Task: estimate the HSE06 on r2SCAN geometries result for an O atom (bonded to 3 In and 1 Zn; 2.49 Å from the defect) at an O vacancy (charge +2; the missing O was bonded to 3 In and 1 Ga; nearest metals In at 1.7 Å, Ga at 2.5 Å, In at 2.5 Å, In at 2.6 Å and Zn at 3.0 Å) in reduced-density amorphous InGaZnO$_4$ (ρ = 5.53 g cm⁻³) (remark: such values missed their lab check; a learned potential made the glass; includes a lasting rearrangement of the glass).
Answer: ¹⁷O quadrupolar coupling constant C_Q 3.76 MHz